First-principles data

A neutral As vacancy (VAs) (site 1 of 2) in AsTe<sub>2</sub> (space group P2<sub>1</sub>) (36-atom cell, As-rich growth conditions) was studied in PET-OMat-S+D3(BJ) (machine-learned potential) (remark: doubtful: it relaxed to a cell whose proportions differ from the given one's by over 8%), where its defect formation enthalpy ΔH<sub>f</sub> equals 0.74 eV.

Within HSE, a neutral As-on-P antisite in Nb3As2P (space group Imm2) (36-atom cell, from the pure elements) (remark: doubtful: it includes the strain energy of another functional's geometry) is found to have a defect formation enthalpy ΔH<sub>f</sub> of 0.57 eV.

Within PET-OMat-S (machine-learned potential), neutral Ni on the Ti site (NiTi) (9-fold site) in Ni<sub>2</sub>Ti<sub>2</sub>HfSi<sub>3</sub> (space group Pm) (relative to the pure elements, supercell of 32 atoms) is found to have a defect formation enthalpy ΔH<sub>f</sub> of 0.99 eV.

A neutral Sr vacancy (VSr) (next to 1 S and 5 Se) in ordered SrS<sub>0.25</sub>Se<sub>0.75</sub> (space group P2/c) (relative to the pure elements, supercell of 32 atoms) was studied in BEEF-vdW (remark: doubtful: it includes the strain energy of another functional's geometry), where its defect formation enthalpy ΔH<sub>f</sub> equals 6.73 eV.

Within HSE, a neutral Y vacancy (next to 3 As, 2 Bi and 1 Se) in Y4BiAs2Se (space group P2/m) (32-atom cell, from the pure elements) (remark: doubtful: it includes the strain energy of another functional's geometry) is found to have a defect formation enthalpy ΔH<sub>f</sub> of 3.48 eV.

Within SevenNet-l3i5 (machine-learned potential), a neutral S vacancy (VS) (5-fold site) in ZrBa<sub>6</sub>S<sub>8</sub> (space group Fm-3m) (relative to the pure elements, supercell of 30 atoms) is found to have a defect formation enthalpy ΔH<sub>f</sub> of 3.06 eV.

Neutral Pt on the S site (PtS) (next to 3 Nb) in Nb<sub>2</sub>PtS<sub>4</sub>Se<sub>2</sub> (space group C2/m) (relative to the pure elements, supercell of 27 atoms) was studied in r²SCAN (remark: doubtful: it includes the strain energy of another functional's geometry), where its defect formation enthalpy ΔH<sub>f</sub> equals 1.75 eV.

A neutral As vacancy (VAs) (site 1 of 3) in AlGa<sub>5</sub>P<sub>3</sub>As<sub>3</sub> (space group P3m1) (relative to the pure elements, supercell of 36 atoms) was studied in GGA-PBEsol (remark: doubtful), where its defect formation enthalpy ΔH<sub>f</sub> equals 3.14 eV.

A neutral W vacancy (VW) (next to 1 S and 5 Se) in W<sub>3</sub>TaS<sub>3</sub>Se<sub>5</sub> (space group Pm) (relative to the pure elements, supercell of 24 atoms) was studied in r²SCAN+rVV10, where its defect formation enthalpy ΔH<sub>f</sub> equals 4.83 eV.

Within SOGGA, a neutral In vacancy (VIn) in InNb<sub>3</sub> (space group P4/mmm) (32-atom cell, Nb-rich growth conditions) (remark: doubtful: it includes the strain energy of another functional's geometry) is found to have a defect formation enthalpy ΔH<sub>f</sub> of 3.06 eV.

Within PBEsol+D3, a neutral Al vacancy (VAl) (site 1 of 2) in Al<sub>2</sub>GaBAs<sub>4</sub> (space group R3m) (relative to the pure elements, supercell of 32 atoms) (remark: doubtful: it includes the strain energy of another functional's geometry) is found to have a defect formation enthalpy ΔH<sub>f</sub> of 3.27 eV.

Neutral Si on the Sn site (SiSn) (site 1 of 2) in ordered Sn<sub>0.375</sub>Si<sub>0.625</sub> (space group P-4m2) (32-atom cell, Sn-rich growth conditions) was studied in MACE-MPA-0 (machine-learned potential), where its defect formation enthalpy ΔH<sub>f</sub> equals -0.35 eV.

Neutral Ge on the Si site (GeSi) (site 6 of 6) in ordered Sn<sub>0.1875</sub>Ge<sub>0.4375</sub>Si<sub>0.375</sub> (space group Cm) (relative to the pure elements, supercell of 48 atoms) was studied in GGA-PBEsol, where its defect formation enthalpy ΔH<sub>f</sub> equals -0.08 eV.

A neutral Ag vacancy in Ba2AgCu (space group P-1) (32-atom cell, from the pure elements) was studied in HSE (remark: doubtful: it includes the strain energy of another functional's geometry), where its defect formation enthalpy ΔH<sub>f</sub> equals 0.72 eV.

A neutral B interstitial in CaPt2 (space group P63/mmc) (36-atom cell, Pt-rich) was studied in GGA-PBEsol, where its defect formation enthalpy ΔH<sub>f</sub> equals 1.14 eV.

A neutral Au vacancy (VAu) (next to 2 Ag and 6 In) in In<sub>2</sub>AgAu<sub>2</sub> (space group Pmmn) (relative to the pure elements, supercell of 30 atoms) was studied in r²SCAN, where its defect formation enthalpy ΔH<sub>f</sub> equals 1.07 eV.